{"compound": "CsGaTe2", "space_group": "C2/c", "method": "r²SCAN+rVV10", "crystal density [g/cm3]": 4.86, "formation energy with respect to competing phases [meV/atom]": -63, "E_coh per atom [eV atom⁻¹]": 3.08}
{"compound": "B2RuSc2", "space_group": "Cmmm", "method": "r2SCAN meta-GGA", "crystal density [g/cm3]": 5.55, "formation energy with respect to competing phases [meV/atom]": 65, "E_coh per atom [eV atom⁻¹]": 6.05, "Fermi-level density of states [per eV per atom]": 0.33}
{"compound": "ZrTi3N3", "space_group": "Cm", "method": "r2SCAN meta-GGA", "crystal density [g/cm3]": 5.65, "Fermi-level density of states [per eV per atom]": 0.457}
{"compound": "ordered Ga0.25Al0.75As", "space_group": "P-43m", "method": "r2SCAN meta-GGA", "crystal density [g/cm3]": 4.09, "formation energy with respect to competing phases [meV/atom]": 3, "E_coh per atom [eV atom⁻¹]": 3.72}
{"compound": "F2OW", "space_group": "I4/mcm", "method": "r²SCAN+U", "crystal density [g/cm3]": 6.64, "formation energy with respect to competing phases [meV/atom]": 44, "Fermi-level density of states [per eV per atom]": 0.06}
{"compound": "EuMgO8Si2Sr2", "space_group": "P2/c", "method": "r2SCAN meta-GGA", "crystal density [g/cm3]": 4.98, "formation energy with respect to competing phases [meV/atom]": 0, "E_coh per atom [eV atom⁻¹]": 6.06}
{"compound": "AgGa2SbS2", "space_group": "Cmc21", "method": "r2SCAN meta-GGA", "crystal density [g/cm3]": 5.00, "formation energy with respect to competing phases [meV/atom]": 84, "E_coh per atom [eV atom⁻¹]": 3.27, "Fermi-level density of states [per eV per atom]": 0.00}
{"compound": "Sr2Ir3Sb", "space_group": "R-3m", "method": "r2SCAN meta-GGA", "crystal density [g/cm3]": 11.86, "formation energy with respect to competing phases [meV/atom]": 189, "Fermi-level density of states [per eV per atom]": 0.55}
{"compound": "Cr2NbO14SbY4", "space_group": "P2221", "method": "r²SCAN+U", "crystal density [g/cm3]": 5.63, "formation energy with respect to competing phases [meV/atom]": 11}
{"compound": "Ca4SiN4", "space_group": "P-43m", "method": "GGA-PBEsol", "crystal density [g/cm3]": 3.23, "formation energy with respect to competing phases [meV/atom]": 355}
{"compound": "F3Mo4Nb3Se14Sr3", "space_group": "P-6", "method": "r2SCAN meta-GGA", "crystal density [g/cm3]": 5.57, "formation energy with respect to competing phases [meV/atom]": 67, "E_coh per atom [eV atom⁻¹]": 4.68}
{"compound": "FeNi2O4", "space_group": "Imma", "method": "r2SCAN meta-GGA", "crystal density [g/cm3]": 5.63, "formation energy with respect to competing phases [meV/atom]": 81, "E_coh per atom [eV atom⁻¹]": 4.90, "Fermi-level density of states [per eV per atom]": 0.11}
{"compound": "CuAsTe2", "space_group": "Pnma", "method": "r²SCAN+rVV10", "crystal density [g/cm3]": 6.15, "E_coh per atom [eV atom⁻¹]": 3.05}
{"compound": "ErNbO6Sr2", "space_group": "P21/c", "method": "r²SCAN+rVV10", "crystal density [g/cm3]": 6.39, "formation energy with respect to competing phases [meV/atom]": -44}
{"compound": "Al7Mg2O", "space_group": "R-3m", "method": "r2SCAN meta-GGA", "crystal density [g/cm3]": 2.75, "formation energy with respect to competing phases [meV/atom]": 98, "E_coh per atom [eV atom⁻¹]": 3.64, "Fermi-level density of states [per eV per atom]": 0.29}
{"compound": "Bi9K23O24", "space_group": "Cm", "method": "r²SCAN+rVV10", "crystal density [g/cm3]": 4.42, "formation energy with respect to competing phases [meV/atom]": 18, "E_coh per atom [eV atom⁻¹]": 3.53}
{"compound": "cobalt(II) selenide (CoSe)", "space_group": "F-43m", "method": "r2SCAN meta-GGA", "crystal density [g/cm3]": 5.44, "E_coh per atom [eV atom⁻¹]": 3.93, "experimental value": "CoSe (P63/mmc): cohesive energy 721 kJ/mol (heats of formation); CoSe (phase not stated): density 7.65 g/cm³ (hexagonal)"}
{"compound": "Al3F12MgNO", "space_group": "P1", "method": "r²SCAN+rVV10", "crystal density [g/cm3]": 2.95, "formation energy with respect to competing phases [meV/atom]": -7, "E_coh per atom [eV atom⁻¹]": 5.08}
{"compound": "aluminum arsenide (AlAs)", "method": "r2SCAN meta-GGA", "crystal density [g/cm3]": 3.70, "formation energy with respect to competing phases [meV/atom]": -626, "E_coh per atom [eV atom⁻¹]": 3.86, "experimental value": "density 3.79 g/cm³ (298 K), cohesive energy 4 eV per atom (zincblende)"}
{"compound": "S2Se2VW2", "space_group": "P-1", "method": "r²SCAN+rVV10", "crystal density [g/cm3]": 8.72, "formation energy with respect to competing phases [meV/atom]": 168, "E_coh per atom [eV atom⁻¹]": 5.43}
{"compound": "Hf8Os7Re", "space_group": "Pm-3m", "method": "r2SCAN meta-GGA", "crystal density [g/cm3]": 17.87, "formation energy with respect to competing phases [meV/atom]": -2, "E_coh per atom [eV atom⁻¹]": 7.94, "Fermi-level density of states [per eV per atom]": 0.16}
{"compound": "As3B4CuS2", "space_group": "I-4m2", "method": "r2SCAN meta-GGA", "crystal density [g/cm3]": 4.71, "formation energy with respect to competing phases [meV/atom]": 87, "E_coh per atom [eV atom⁻¹]": 4.50}
{"compound": "BiGa2KNaSb7", "space_group": "Pmn21", "method": "r²SCAN+rVV10", "crystal density [g/cm3]": 5.52, "formation energy with respect to competing phases [meV/atom]": 18, "E_coh per atom [eV atom⁻¹]": 2.76}
{"compound": "Bi2Cs2O12V2W", "space_group": "C2/c", "method": "GGA-PBEsol", "crystal density [g/cm3]": 5.69, "formation energy with respect to competing phases [meV/atom]": 25}
{"compound": "Cu7Ge8MgO24", "space_group": "P2/m", "method": "GGA-PBEsol", "crystal density [g/cm3]": 4.83, "formation energy with respect to competing phases [meV/atom]": 83}
{"compound": "Nb3O16Ti3W2", "space_group": "C2", "method": "r²SCAN+rVV10", "crystal density [g/cm3]": 6.52, "formation energy with respect to competing phases [meV/atom]": 82, "E_coh per atom [eV atom⁻¹]": 6.84, "Fermi-level density of states [per eV per atom]": 0.20}
{"compound": "LaAlO3", "space_group": "Imma", "method": "r2SCAN meta-GGA", "crystal density [g/cm3]": 6.51, "formation energy with respect to competing phases [meV/atom]": -69, "E_coh per atom [eV atom⁻¹]": 6.83, "experimental value": "LaAlO3 (pseudocubic perovskite, R-3c): density 6.51 g/cm³ (single crystal, 298 K)"}
{"compound": "BaLa2Te5Zn", "space_group": "I4/mcm", "method": "r2SCAN meta-GGA", "crystal density [g/cm3]": 6.14, "formation energy with respect to competing phases [meV/atom]": 45, "E_coh per atom [eV atom⁻¹]": 4.12}
{"compound": "BGaGe3O12SiTl2", "space_group": "I-4", "method": "r2SCAN meta-GGA", "crystal density [g/cm3]": 5.20, "E_coh per atom [eV atom⁻¹]": 5.15}
{"compound": "CdP2Sr2", "space_group": "Cmc21", "method": "r2SCAN meta-GGA", "crystal density [g/cm3]": 4.28, "formation energy with respect to competing phases [meV/atom]": -71, "E_coh per atom [eV atom⁻¹]": 3.38}
{"compound": "InGa3Bi3As", "space_group": "R3m", "method": "r2SCAN meta-GGA", "crystal density [g/cm3]": 6.85, "formation energy with respect to competing phases [meV/atom]": 63, "E_coh per atom [eV atom⁻¹]": 2.66, "Fermi-level density of states [per eV per atom]": 0.04}
{"compound": "Ti2NbO", "space_group": "P21", "method": "r²SCAN+rVV10", "crystal density [g/cm3]": 6.28, "formation energy with respect to competing phases [meV/atom]": 27, "E_coh per atom [eV atom⁻¹]": 6.36, "Fermi-level density of states [per eV per atom]": 0.46}